crystal; case; theory; remark; result
amorphous InGaZnO4; O atom (bonded to 2 In and 2 Zn at 2.00 to 2.20 Å), defect-free, quenched sample 1; r2SCAN; "such values missed their lab check; a learned potential made the glass"; "¹⁷O C_Q -1.79 MHz; quadrupolar asymmetry parameter ηQ 0.59"
amorphous In-Zn-O with In:Zn = 1:2; O atom (bonded to 1 In and 3 Zn at 1.93 to 2.16 Å), defect-free, quenched sample 1; HSE06 on r2SCAN geometries; "such values missed their lab check; a learned potential made the glass"; ¹⁷O C_Q -2.51 MHz
a-In–Ga–Zn–O with cation ratio In:Ga:Zn = 2:1:2; "O atom (bonded to 1 In, 1 Ga and 2 Zn; 3.05 Å from the defect) at interstitial H (charge +1; as a hydroxyl; nearest metals Zn at 2.5 Å, Zn at 2.5 Å, Zn at 2.5 Å, In at 2.6 Å and In at 2.7 Å)"; r2SCAN; "such values missed their lab check; a learned potential made the glass; the structure isn't a minimum in HSE06"; "¹⁷O C_Q -1.82 MHz; quadrupolar asymmetry parameter ηQ 0.38"
a-In–Ga–Zn–O with cation ratio In:Ga:Zn = 2:1:3; "O atom (bonded to 2 In, 1 Ga and 1 Zn; 2.94 Å from the defect) at an O vacancy holding one H (charge -1; as H on metal; the missing O was bonded to 1 In, 1 Ga and 2 Zn; nearest metals In at 1.9 Å, Ga at 1.9 Å, Zn at 2.4 Å, Zn at 2.4 Å and Zn at 3.4 Å)"; LAK on r2SCAN geometries; "such values missed their lab check; a learned potential made the glass; it may ionize in a larger cell; metals trap two of the electrons, and in HSE06 such forms are almost never as stable as charge +1"; ¹⁷O C_Q 2.40 MHz
a-In–Ga–Zn–O with cation ratio In:Ga:Zn = 1:3:6; "O atom (bonded to 1 In and 3 Zn; 3.92 Å from the defect) at interstitial H (charge +1; as a hydroxyl; nearest metals Zn at 2.5 Å, Zn at 2.5 Å, In at 2.7 Å, Ga at 2.9 Å and Zn at 3.0 Å)"; HSE06 on r2SCAN geometries; "such values missed their lab check; a learned potential made the glass; the structure isn't a minimum in HSE06"; ¹⁷O C_Q 2.74 MHz
a-In–Ga–Zn–O with cation ratio In:Ga:Zn = 2:2:1; "O atom (bonded to 2 In, 1 Ga and 1 Zn; 3.99 Å from the defect) at interstitial H (charge -1; as H on metal; nearest metals Zn at 1.9 Å, In at 1.9 Å, In at 2.1 Å, In at 3.2 Å and In at 3.3 Å)"; r2SCAN; "such values missed their lab check; a learned potential made the glass; usually not the lowest form at this charge"; "¹⁷O C_Q -2.98 MHz; quadrupolar asymmetry parameter ηQ 0.74"
a-In–Ga–Zn–O with cation ratio In:Ga:Zn = 2:3:1; "O atom (bonded to 1 In and 2 Ga; 3.91 Å from the defect) at an O vacancy (charge +2; the missing O was bonded to 1 In and 2 Ga; nearest metals Ga at 2.2 Å, In at 2.3 Å, Ga at 2.4 Å, Ga at 3.4 Å and Zn at 3.5 Å)"; r2SCAN; "such values missed their lab check; a learned potential made the glass"; "¹⁷O C_Q 3.37 MHz; quadrupolar asymmetry parameter ηQ 0.41"
amorphous Ga2O3; "O atom (bonded to 3 Ga; 3.13 Å from the defect) at an O vacancy (charge 0; the missing O was bonded to 4 Ga; nearest metals Ga at 1.5 Å, Ga at 1.8 Å, Ga at 2.3 Å, Ga at 2.3 Å and Ga at 3.4 Å)"; LAK on r2SCAN geometries; "such values missed their lab check; a learned potential made the glass"; ¹⁷O C_Q 4.52 MHz
amorphous In-Ga-Zn oxide (In:Ga:Zn = 2:1:1); "O atom (bonded to 1 In, 1 Ga and 2 Zn; 2.95 Å from the defect) at an O vacancy holding one H (charge -1; as H on metal; the missing O was bonded to 3 In and 1 Zn; nearest metals Zn at 1.9 Å, In at 2.2 Å, In at 2.2 Å, In at 2.8 Å and Zn at 3.5 Å)"; LAK on r2SCAN geometries; "such values missed their lab check; a learned potential made the glass; it may ionize in a larger cell; metals trap two of the electrons, and in HSE06 such forms are almost never as stable as charge +1"; ¹⁷O C_Q 2.47 MHz
amorphous Ga-Zn oxide (Ga:Zn = 5:1); "O atom (bonded to 3 Ga; 3.62 Å from the defect) at interstitial H (charge -1; as H on metal; nearest metals Ga at 1.6 Å, Ga at 2.5 Å, Ga at 2.8 Å, Ga at 3.0 Å and Ga at 3.3 Å)"; HSE06 on r2SCAN geometries; "such values missed their lab check; a learned potential made the glass; usually not the lowest form at this charge"; ¹⁷O C_Q 4.73 MHz
amorphous In-Ga-Zn oxide (In:Ga:Zn = 1:1:4); "O atom (bonded to 2 In and 2 Zn; 2.76 Å from the defect) at an O vacancy (charge +2; the missing O was bonded to 1 In, 1 Ga and 1 Zn; nearest metals In at 2.3 Å, Zn at 2.5 Å, Ga at 2.7 Å, In at 3.4 Å and In at 3.5 Å)"; r2SCAN; "such values missed their lab check; a learned potential made the glass"; "¹⁷O C_Q 2.89 MHz; quadrupolar asymmetry parameter ηQ 0.82"
amorphous In-Ga-Zn oxide (In:Ga:Zn = 1:1:2); "O atom (bonded to 1 In, 1 Ga and 2 Zn; 2.89 Å from the defect) at an O vacancy (charge 0; the missing O was bonded to 2 Ga and 1 Zn; nearest metals Ga at 1.4 Å, Ga at 1.4 Å, Zn at 2.1 Å, In at 3.1 Å and Zn at 3.2 Å)"; LAK on r2SCAN geometries; "such values missed their lab check; a learned potential made the glass; the sign means little, as η is near 1"; ¹⁷O C_Q 2.04 MHz
a-In–Ga–Zn–O with cation ratio In:Ga:Zn = 3:1:2; "O atom (neighbours Zn at 1.98 Å (which has 4 O), Ga at 2.01 Å (5 O), In at 2.14 Å (5 O), In at 2.37 Å (4 O); 2.31 Å from the defect) at an O vacancy holding one H (charge -1; as H on metal; the missing O was bonded to 2 In and 2 Zn; nearest metals In at 1.3 Å, In at 1.7 Å, In at 2.8 Å, Zn at 3.8 Å and Ga at 3.8 Å)"; LAK on r2SCAN geometries; "such values missed their lab check; a learned potential made the glass; metals trap two of the electrons, and in HSE06 such forms are almost never as stable as charge +1"; "¹⁷O C_Q -2.07 MHz; quadrupolar asymmetry parameter ηQ 0.53"
amorphous In-Ga-Zn oxide (In:Ga:Zn = 1:3:2); "O atom (bonded to 2 Ga and 1 Zn; 3.06 Å from the defect) at interstitial H (charge +1; as a hydroxyl; nearest metals Ga at 2.3 Å, Zn at 2.4 Å, Ga at 3.3 Å, Zn at 3.3 Å and Zn at 3.4 Å)"; HSE06 on r2SCAN geometries; "such values missed their lab check; a learned potential made the glass"; ¹⁷O C_Q 6.05 MHz
amorphous In-Zn oxide (In:Zn = 1:1); "O atom (bonded to 3 In and 1 Zn; 2.76 Å from the defect) at interstitial H (charge +1; as a hydroxyl; nearest metals In at 2.5 Å, In at 2.6 Å, In at 2.9 Å, In at 3.2 Å and Zn at 3.2 Å)"; r2SCAN; "such values missed their lab check; a learned potential made the glass; includes a lasting rearrangement of the glass"; "¹⁷O C_Q 1.58 MHz; quadrupolar asymmetry parameter ηQ 0.57"
amorphous In-Ga-Zn oxide (In:Ga:Zn = 5:1:6); O atom (bonded to 1 In, 1 Ga and 1 Zn at 1.91 to 2.08 Å), defect-free, quenched sample 2; LAK on r2SCAN geometries; "such values missed their lab check; a learned potential made the glass"; ¹⁷O C_Q -3.25 MHz
amorphous In-Zn-O with In:Zn = 1:3; "O atom (bonded to 4 Zn; 3.09 Å from the defect) at an O vacancy (charge 0; the missing O was bonded to 2 In and 1 Zn; nearest metals Zn at 1.6 Å, In at 1.9 Å, In at 2.3 Å, Zn at 2.7 Å and Zn at 3.1 Å)"; HSE06 on r2SCAN geometries; "such values missed their lab check; a learned potential made the glass; it may ionize in a larger cell"; ¹⁷O C_Q 1.62 MHz
a-In–Ga–Zn–O with cation ratio In:Ga:Zn = 4:2:3; "O atom (bonded to 2 In and 1 Ga; 2.78 Å from the defect) at an O vacancy holding one H (charge +1; as H on metal; the missing O was bonded to 3 In; nearest metals In at 2.0 Å, In at 2.2 Å, In at 2.2 Å, Ga at 3.0 Å and Zn at 3.1 Å)"; LAK on r2SCAN geometries; "such values missed their lab check; a learned potential made the glass"; ¹⁷O C_Q 5.62 MHz
a-In–Ga–Zn–O with cation ratio In:Ga:Zn = 4:1:1; "O atom (bonded to 2 In and 1 Ga; 1.80 Å from the defect) at interstitial H (charge +1; as a hydroxyl; nearest metals Zn at 2.5 Å, In at 2.6 Å, Ga at 2.6 Å, In at 2.7 Å and In at 3.0 Å)"; r2SCAN; "such values missed their lab check; a learned potential made the glass"; "¹⁷O C_Q -2.87 MHz; quadrupolar asymmetry parameter ηQ 0.87"
amorphous Ga-Zn oxide (Ga:Zn = 1:2); "O atom (bonded to 3 Ga and 1 Zn; 2.81 Å from the defect) at an O vacancy holding one H (charge +1; as H on metal; the missing O was bonded to 2 Ga and 1 Zn; nearest metals Ga at 1.8 Å, Zn at 1.9 Å, Zn at 2.5 Å, Ga at 3.2 Å and Zn at 3.6 Å)"; r2SCAN; "such values missed their lab check; a learned potential made the glass; includes a lasting rearrangement of the glass"; "¹⁷O C_Q 1.73 MHz; quadrupolar asymmetry parameter ηQ 0.44"
amorphous In-Zn-O with In:Zn = 1:5; "O atom (bonded to 4 Zn; 3.39 Å from the defect) at an O vacancy (charge 0; the missing O was bonded to 1 In and 4 Zn; nearest metals Zn at 1.7 Å, Zn at 1.7 Å, In at 2.3 Å, Zn at 2.3 Å and Zn at 2.4 Å)"; LAK on r2SCAN geometries; "such values missed their lab check; a learned potential made the glass; it may ionize in a larger cell"; ¹⁷O C_Q -2.76 MHz
amorphous In-Ga-O with In:Ga = 3:1; "O atom (bonded to 4 In; 3.04 Å from the defect) at an O vacancy holding two H (charge +2; as one H on metal and a hydroxyl; the missing O was bonded to 3 In; nearest metals In at 1.8 Å, In at 2.2 Å, In at 2.3 Å, In at 3.7 Å and In at 3.7 Å)"; r2SCAN; "such values missed their lab check; a learned potential made the glass"; "¹⁷O C_Q 0.21 MHz; quadrupolar asymmetry parameter ηQ 0.75"
amorphous Ga-Zn-O with Ga:Zn = 1:1; "O atom (bonded to 4 Ga; to 2 Ga and 1 Zn without the defect; 2.55 Å from the defect) at interstitial H (charge -1; as H on metal; nearest metals Zn at 1.6 Å, Ga at 2.2 Å, Ga at 2.4 Å, Ga at 2.9 Å and Ga at 3.0 Å)"; LAK on r2SCAN geometries; "such values missed their lab check; a learned potential made the glass; usually not the lowest form at this charge; the sign means little, as η is near 1"; ¹⁷O C_Q -2.11 MHz
amorphous In2O3; "O atom (bonded to 4 In; 3.08 Å from the defect) at an O vacancy (charge 0; the missing O was bonded to 4 In; nearest metals In at 1.6 Å, In at 1.8 Å, In at 2.2 Å, In at 2.5 Å and In at 3.6 Å)"; r2SCAN; "such values missed their lab check; a learned potential made the glass"; "¹⁷O C_Q -2.43 MHz; quadrupolar asymmetry parameter ηQ 0.84"
amorphous In-Ga-O with In:Ga = 1:5; "O atom (bonded to 3 Ga; 2.38 Å from the defect) at interstitial H (charge +1; as a hydroxyl; nearest metals Ga at 2.3 Å, Ga at 2.4 Å, Ga at 2.5 Å, Ga at 2.8 Å and Ga at 3.4 Å)"; LAK on r2SCAN geometries; "such values missed their lab check; a learned potential made the glass; includes a lasting rearrangement of the glass"; ¹⁷O C_Q 4.50 MHz
amorphous In-Zn-O with In:Zn = 5:1; "O atom (bonded to 3 In; 2.86 Å from the defect) at an O vacancy (charge 0; the missing O was bonded to 1 In and 2 Zn; nearest metals In at 1.7 Å, Zn at 1.7 Å, Zn at 2.6 Å, In at 3.5 Å and In at 3.6 Å)"; LAK on r2SCAN geometries; "such values missed their lab check; a learned potential made the glass"; ¹⁷O C_Q 4.69 MHz
a-In–Ga–Zn–O with cation ratio In:Ga:Zn = 5:1:3; "O atom (bonded to 3 In and 1 Zn; 2.98 Å from the defect) at interstitial H (charge +1; as a hydroxyl; nearest metals In at 2.5 Å, In at 2.6 Å, In at 2.7 Å, In at 2.7 Å and In at 3.0 Å)"; r2SCAN; "such values missed their lab check; a learned potential made the glass"; "¹⁷O C_Q -2.34 MHz; quadrupolar asymmetry parameter ηQ 0.66"
a-In–Ga–Zn–O with cation ratio In:Ga:Zn = 1:4:1; "O atom (bonded to 1 In and 2 Ga; 3.16 Å from the defect) at an O vacancy holding one H (charge +1; as H on metal; the missing O was bonded to 3 Ga; nearest metals Ga at 1.8 Å, Ga at 2.0 Å, Ga at 2.2 Å, Ga at 3.1 Å and Zn at 3.1 Å)"; r2SCAN; "such values missed their lab check; a learned potential made the glass"; "¹⁷O C_Q 5.84 MHz; quadrupolar asymmetry parameter ηQ 0.47"
a-In–Ga–Zn–O with cation ratio In:Ga:Zn = 3:1:1; "O atom (bonded to 2 In and 1 Ga; 3.01 Å from the defect) at interstitial H (charge -1; as a hydroxyl; nearest metals In at 2.4 Å, In at 2.5 Å, In at 2.9 Å, Ga at 2.9 Å and Ga at 3.3 Å)"; HSE06 on r2SCAN geometries; "such values missed their lab check; a learned potential made the glass; metals trap two of the electrons, and in HSE06 such forms are almost never as stable as charge +1"; ¹⁷O C_Q 5.61 MHz